Computed values

Nb6Zn7 (space group R-3m, rhombohedral) | HSE06 | density of states within about 0.4 eV of the Fermi energy 0.438 states/eV per atom